DFT results

Q: What does PBEsol give for Mg4IrPtAl2 in P-6m2?
A: The calculated E_g is 0.00 eV.

Q: What does HSE06 give for SrAs₂Se₃S in P1?
A: The calculated E_g is 1.85 eV.